formula	space group	case	theory	remark	result
SiC	P63mc	B on C's site at the C core of the basal 90° Shockley partial, 4H polytype, Burgers vector 1/3⟨1-100⟩, line along ⟨11-20⟩, glide plane (0001), core structure: glide set, with the double-period reconstruction, one defect per 12.3 Å of line	r2SCAN	this method missed its lab check in Si	binding energy to the dislocation (positive if they attract, Fermi level 0.48 eV above the valence band) 1.97 eV; binding energy to the dislocation (positive if they attract, Fermi level 2.4 eV above the valence band) 1.29 eV
monoclinic HfO2	P21/c	interstitial Au, charge 0, spin 1/2, about C1 symmetry, nucleus: O with 3 Hf at 2.12 to 2.23 Å and 1 Au at 2.26 Å, 2.26 Å from the atom with the most spin	PBEsol on HSE06 geometries	this charge is never the stable one	isotropic ¹⁷O hyperfine coupling a -37.3 MHz; axial ¹⁷O hyperfine coupling b (A∥ = a + 2b) -28.8 MHz; quadrupole coupling eQVzz/h of ¹⁷O -2.82 MHz; net spin on the atom (in its Voronoi cell) 0.176 electrons
gaseous CHCCHO	-	-	PBE0-D3(BJ)	-	dipole moment 2.94 D; HOMO energy -8.24 eV; computed HOMO-LUMO gap 6.00 eV; zero-point energy 98.2 kJ/mol; standard entropy at 298 K 274 J/(mol K)
Al substituting for Ni at the asymmetric 35.4° grain boundary (1 -4 1)/(-11 -4 5) (Σ27) in CsCl-type NiAl	-	lowest arrangement found, 7.66 antisite atoms per nm²	r2SCAN	not checked against measurements; may depend on the cell's size	segregation energy from a substitutional site in bulk NiAl (negative if bound) (mean per antisite atom) -1.17 eV
(0001) face of bare ruthenium	-	ordered monolayer of the phosphonic acid C11H26NO3P (R-PO(OH)2 → RPO3H* + ½ H2, R = 11-aminoundecyl), coverage 4.54 molecules nm⁻², 2 per surface cell	rev-vdW-DF2	-	number of gauche bonds in the tails 0 per cell; mean number of bonds to the surface 3 per molecule; mean bond length from the molecule's O to the surface's Ru 2.23 Å
atomic Mo adsorbed on Mo(111)	-	-	RPBE//rev-vdW-DF2	the same calculation in rev-vdW-DF2 missed its lab check	formation energy (against Mo(s)) 0.17 eV
otherwise hydrogen-terminated Si(001) 2x1 surface with rebonded SB-type steps	-	reaction PH3(g) → PH2* + H* (dissociative adsorption) at the two atoms of the upper terrace's last dimer (bare Si and bare Si), surface cell area 4.73 nm²	r²SCAN+rVV10	-	zero-point correction to the activation barrier (from the adsorbed state) -0.10 eV; zero-point correction to the transition-state energy (relative to the separated reactants) 0.00 eV; zero-point correction to the adsorption energy before reaction 0.10 eV; zero-point correction to the reaction energy (from the separated reactants to the product) 0.05 eV
gas-phase formation of MoO(SiCl3)Cl2 and HCl from MoOCl3 and SiHCl3 by silylation	-	-	r²SCAN-D4//ωB97X-D3(BJ)	not checked against measurements	reaction enthalpy at 298 K 68.0 kJ/mol